First-principles data

According to r2SCAN meta-GGA, a (102)-oriented surface of tetragonal AlCu2BSe4 (I-4) (terminated by Se over Cu2AlBSe2) has a mean surface energy of 0.44 J/m², a filled surface states above valence top of 0.20 eV, an empty surface states below conduction bottom of 0.84 eV and a mean tensile surface stress averaged over directions of 0.4 N/m.
According to HSE06 hybrid DFT, a (100)-oriented surface of monoclinic AlTlI4 (P21/c) (terminated by 2 I over Tl, from the bulk band edges) has an electron affinity of 2.59 eV.
According to r2SCAN meta-GGA, a (01-12)-oriented surface of rhombohedral Pd3Ca2Ge (R-3m) (terminated by half a layer of PdGe over Ca) has a surface energy of 1.01 J/m².
At the HSE06 hybrid DFT level, a (001)-oriented surface of monoclinic Al2Cu2TeSe3 (C2) (terminated by Se over Al, from the bulk band edges) shows an electron affinity of 3.91 eV.